Computed values

Compound; Symmetry; System; Method; Remark; Result
CuGa3As2Te2; P-4m2, no. 115; -; PBEsol; -; calculated energy gap between occupied and unoccupied states 0.000 eV
Sb3Te2; R-3m; -; r2SCAN; -; DOS within ~0.4 eV of EF 0.490 states/eV per atom
Pd8CuIn2; C2/m; -; r2SCAN+SOC; doubtful: it includes the strain energy of another functional's geometry; formation energy -0.33 eV atom⁻¹
ZrNbVN; P4mm; -; PBEsol+DMFT; -; calculated energy band gap 0.00 eV
Ti3Pd5; P4/mmm, no. 123; Ir incorporated on the Ti sublattice (next to 9 Pd and 5 Ti), sublattice concentration 1/12; SOGGA11; -; DOS within ~0.4 eV of EF 0.706 states/eV per atom
Ti5O2; C2/c, no. 15; (001)-oriented surface, d_slab = 13.4 Å; HSE06; -; calculated energy band gap 0.00 eV
L12 TiRh3; -; In incorporated on the Ti sublattice, sublattice concentration 1/8; r2SCAN; -; DOS within ~0.4 eV of EF 0.830 states/eV per atom
In3GaAs3Sb; Amm2; neutral Ga-on-In antisite (next to 4 As), 32-atom cell, from the pure elements; PBEsol; -; formation energy -0.02 eV
MnAlSi; P4/nmm, no. 129; (001)-oriented surface, d_slab = 11.4 Å; optB86b-vdW+SOC; -; "DOS within ~0.2 eV of EF 0.655 states/eV per atom; largest local spin magnetic moment μ_spin 1.687 μB; maximum on-site orbital magnetic moment (absolute value) 0.018 μB"
ZrVS2Se2; P2/m, no. 10; -; r2SCAN+D3(BJ); -; magnetization M 0.18 Bohr magnetons per atom
LaNi2SbN; Cmcm; (100) surface, 7.5 Å film; HSE06; -; calculated energy band gap 0.00 eV
Zr10Ga3Bi3; P-62m, no. 189; neutral Ga monovacancy, 32-atom supercell, elemental reference states; HSE06; doubtful: it includes the strain energy of another functional's geometry; formation energy 4.10 eV